DFT results

crystal	symmetry	system	functional	remark	log10 of the vacancy-to-host-atom ratio at which half of the bromine is trapped at 100 °C	log10 of the vacancy-to-host-atom ratio at which half of the bromine is trapped at 400 °C	log10 of the vacancy-to-host-atom ratio at which half of the bromine is trapped at 800 °C
TaN	P-62m, no. 189	one Br atom captured by the N monovacancy	r²SCAN+rVV10 on rescaled r²SCAN geometries	not checked against measurements; the small cell strains the interstitial, raising its energy	-48.8	-27.0	-17.0